Calculated properties

## CuCoMnO4 (P4122)
r²SCAN with spin–orbit coupling results
m_orb(Mn) for M ∥ c: -0.011 μ_B
μ_orb of Mn (spins ∥ a): -0.011 μ_B